Calculated properties

Re substituting for Ga (ReGa) in gallium nitride (charge 0) was studied in r²SCAN, where its Bader partial charge q on one gallium atom lying 5.0 Å from the defect center equals 1.61 e.

Within r2SCAN on r2SCAN+rVV10 geometries, a surface Ga atom (bonded to 3 As, and to O of the adsorbate; 0.4 Å below the adsorbate-free surface's top heavy atom) beside intact adsorbed RuO4 on clean (110) surface of GaAs (coverage 0.74 per nm²) (remark: partly dissociated, with a bond stretched by over 18%; a bond of the surface opens) is found to have a Bader charge on Ga in the ground state of 0.95 e and an atoms-in-molecules (AIM) charge on Ga with the core vacancy present and its charge counted of 0.96 e.